DFT results

According to TASK, ordered Hg₀.₅Zn₀.₅Se₀.₇₅Te₀.₂₅ in P-4m2, #115 has an electron effective mass of 0.08 m_0.
At the DFT (PBEsol) level, ordered Ga₀.₅Al₁.₅AsBi in Cm, #8 shows a bulk modulus of 54 GPa.